DFT results

* Bi4Ti3O12 in C2/m: DFT-r2SCAN C11 208 GPa, C12 51.6 GPa, C13 58.5 GPa, C22 228 GPa, C23 67.6 GPa, C33 132 GPa
* antiferroelectric orthorhombic sodium niobate in Pbcm, orthorhombic: r2SCAN + spin-orbit coupling r2SCAN band gap with spin-orbit coupling 2.89 eV; vs observed: band gap = 3.48 eV
* cobalt metastannate in R3c, rhombohedral, 119Sn Mössbauer effect: DFT-r2SCAN isomeric shift of Sn referred to CaSnO₃ or SnO₂ 0.20 mm/s, quadrupole splitting ΔE_Q of Sn -0.17 mm/s, tin electric field gradient (V_zz) 2.09 ×10²¹ V/m², EFG asymmetry parameter η at the Sn site 0.00
* Mg₃Pt₂AuGa₃ in P-62m, hexagonal: DFT-r2SCAN atomic volume 16.9 Å3/atom